DFT results

crystal  symmetry  theory  result
cubic La4AuIn12  Im-3m, #229  r²SCAN  mean Bader charge on lanthanum atoms 1.30 e; mean Bader charge on gold atoms -1.00 e; mean Bader charge on indium atoms -0.35 e
orthorhombic La4ZnSn3  Pmm2, #25  r²SCAN  mean Bader charge on lanthanum atoms 1.29 e; mean Bader charge on zinc atoms -1.02 e; mean Bader charge on tin atoms -1.38 e
Cs2NaMnF6  I4/mmm  r²SCAN+U  mean Bader charge on cesium atoms 0.92 e; mean Bader charge on sodium atoms 0.91 e; mean Bader charge on manganese atoms 2.03 e; mean Bader charge on fluorine atoms -0.80 e
tetragonal LaCuIn2  I4/mmm, #139  r²SCAN  mean Bader charge on lanthanum atoms 1.28 e; mean Bader charge on copper atoms -0.58 e; mean Bader charge on indium atoms -0.35 e
monoclinic Tl2AgF8  C2/m, #12  r²SCAN  mean Bader charge on thallium atoms 1.98 e; mean Bader charge on silver atoms 1.35 e; mean Bader charge on fluorine atoms -0.66 e
orthorhombic CuCo3Sn2S8  Imm2, #44  r²SCAN  mean Bader charge on copper atoms 0.58 e; mean Bader charge on cobalt atoms 0.82 e; mean Bader charge on tin atoms 1.67 e; mean Bader charge on sulfur atoms -0.80 e
orthorhombic SnTe  Pnma, #62  r²SCAN+rVV10  mean Bader charge on tin atoms 0.65 e; mean Bader charge on tellurium atoms -0.65 e
cubic Cu3Ti4O12  Im-3, #204  r²SCAN  mean Bader charge on copper atoms 1.31 e; mean Bader charge on titanium atoms 2.37 e; mean Bader charge on oxygen atoms -1.12 e
BaBi2Ta2O9  Cmc21  r²SCAN  mean Bader charge on barium atoms 1.58 e; mean Bader charge on bismuth atoms 1.98 e; mean Bader charge on tantalum atoms 3.01 e; mean Bader charge on oxygen atoms -1.28 e
triclinic NaCmI4  P-1, #2  r²SCAN+rVV10  mean Bader charge on sodium atoms 0.88 e; Bader partial charge averaged over Cm sites 1.81 e; mean Bader charge on iodine atoms -0.67 e
BaLa2ScO5  Immm  r²SCAN  mean Bader charge on barium atoms 1.25 e; mean Bader charge on lanthanum atoms 1.92 e; mean Bader charge on scandium atoms 2.04 e; mean Bader charge on oxygen atoms -1.43 e
orthorhombic FeNi2  Cmcm, #63  r²SCAN  mean Bader charge on iron atoms 0.43 e; mean Bader charge on nickel atoms -0.21 e